Calculated properties

parallel bilayer of BN midway between Ab Bc and Ab Ca stacking, stacking notation starts at the bottom, capitals mark anions
functional: LDA
remark: not checked against measurements
energy relative to Ab Bc stacking: 4.65 meV per unit cell
perpendicular distance between facing atomic planes of neighbouring layers: 3.272 angstrom